With HSE06, we obtain for Cs<sub>3</sub>F<sub>6</sub>W (space group P4/mnc) a calculated band gap of 2.61 eV. Calculations on C<sub>7</sub>H<sub>8</sub>Br<sub>2</sub> (space group P-1) with r2SCAN+rVV10 yield an electrons per atom (filled shells, C 2p) of 3.2, an electrons per atom (filled shells, H 1s) of 0.7, a band centre from the valence band top (filled shells, H 1s) of -5.15 eV, an electrons per atom (filled shells, Br 4p) of 5.1 and a band centre from the valence band top (filled shells, Br 4p) of -2.16 eV. Calculations on SrRu4Bi12 (space group Im-3) with r2SCAN+rVV10 yield a mean Bader basin volume (Sr) of 20.8 Å³, a mean Bader basin volume (Ru) of 20.5 Å³ and a mean Bader basin volume (Bi) of 29.4 Å³. With r2SCAN, we obtain for ordered Hf<sub>0.25</sub>Ti<sub>0.75</sub>In (space group Pmma) a states at the Fermi level of 0.61 per eV per atom. Calculations on H<sub>4</sub>KRbZn (space group Cmcm) with r2SCAN yield a field gradient Vzz (Rb) of -0.98 ×10²¹ V/m², a field gradient's asymmetry (Rb) of 0.17, a quadrupole coupling size (Rb) of 3.16 MHz, a highest NQR line (Rb) of 1.59 MHz, a field gradient Vzz (K) of -0.96 ×10²¹ V/m² and a field gradient's asymmetry (K) of 0.28. Calculations on C<sub>11</sub>H<sub>13</sub>N<sub>5</sub>NiOS<sub>4</sub> (space group P2<sub>1</sub>) with r2SCAN+rVV10 shifted to the HSE06 gap yield a refractive index at 589 nm (along a) of 1.89, a refractive index at 589 nm (perpendicular to the ab plane) of 2.89 and a refractive index at 589 nm (along b) of 3.38. With r2SCAN, we obtain for higher manganese silicide Mn<sub>4</sub>Si<sub>7</sub> an electron density of states mass of 9.5 m_e, an effective density of conduction states at 300 K of 7.3e+20 per cm³, a distance to the next conduction band of its spin of 0.00 eV, a distance to the conduction bottom of the other spin of 0.03 eV, a hole mass of 3.8 m_e and a hole density of states mass of 5.1 m_e. With r2SCAN+rVV10, we obtain for Ag2SbTe3 (space group Immm) a states at Fermi level with spin-orbit coupling of 0.46 per eV per atom. With r2SCAN, we obtain for Ni3Bi2S2 (space group R-3m) an electrons per atom (filled shells, S 3p) of 4.6 and a band centre from the Fermi level (filled shells, S 3p) of -4.95 eV. Calculations on Cu5Al (space group C2/m) with r2SCAN yield a unscreened plasma energy of free electrons of 8.64 eV, a least unscreened plasma energy over polarisations of 8.37 eV, a lowest plasmon of 11.98 eV, a plasmonic quality −ε1/ε2 at 633 nm of 4.1, a sunlight absorbed by an opaque piece of 19 % and a daylight through a 10 nm film of 52 %. Calculations on Y<sub>3</sub>CmS<sub>6</sub> (space group P2<sub>1</sub>/m) with r2SCAN shifted to the HSE06 gap yield a calculated onset above band gap of 0.59 eV, an onset of direct absorption at 10 per μm of 3.40 eV, a direct absorption at 589 nm of 0.040 per μm and an efficiency of an ideal solar cell 0.5 μm thick by direct absorption of 9.7 %. Calculations on F<sub>6</sub>NbSr (space group C2) with r2SCAN yield a mean Bader basin volume (Sr) of 17.8 Å³, a mean Bader basin volume (Nb) of 10.5 Å³ and a mean Bader basin volume (F) of 17.2 Å³. With r2SCAN, we obtain for NbNiRhTa (space group P4mm) a shear modulus of 76.5 GPa, a Young's modulus of 206 GPa, a Poisson ratio of 0.35, a density of 11.9 g/cm³, a hydrostatic bulk modulus of 222 GPa and a universal anisotropy index of 1.1. Calculations on Cl<sub>6</sub>HgLi<sub>2</sub>Zn (space group R3) with r2SCAN yield an electron mass (in the ab plane) of 0.55 m_e and an electron mass (along c) of 0.51 m_e. Calculations on BiCu<sub>2</sub>F<sub>8</sub>Na (space group I422) with r2SCAN+U yield a field gradient Vzz (Na) of 0.29 ×10²¹ V/m², a field gradient's asymmetry (Na) of 0.00, a quadrupole coupling size (Na) of 0.718 MHz, a highest NQR line (Na) of 0.359 MHz, a field gradient Vzz (Bi) of 3.33 ×10²¹ V/m² and a field gradient's asymmetry (Bi) of 0.00. Calculations on Cr<sub>2</sub>EuNaO<sub>8</sub> (space group I-4m2) with HSE06 yield a calculated band gap of 3.13 eV.